First-principles data

Within HSE, the (11-20) facet of Au2AgZn (space group R-3m) (slab thickness = 5.8 Å) is found to have a work function of 4.3 eV.